* B3N2P (I-4m2): DFT (PBEsol) (remark: without LO-TO splitting) maximum zone-center phonon frequency (no LO-TO splitting) 1035 cm⁻¹
* CuAu-ordered GaP₀.₅As₀.₅ (No. 115), +0.75% biaxial strain in the (001) plane: PBE0@PBE calculated minimum direct band gap 2.475 eV; vs lab value: GaP0.5As0.5 (alloy, F-43m): smallest direct gap 2.04 eV (polycrystal, 1e+17 carriers per cm³, 300 K, electroreflectance)